When ZnCuAgF6 (space group R-3) is calculated with r2SCAN, the volume is 12.8 Å³ per atom.
When Rb4TeBr2 (space group I4/mmm) is calculated with r2SCAN, the volume is 43.0 Å³ per atom.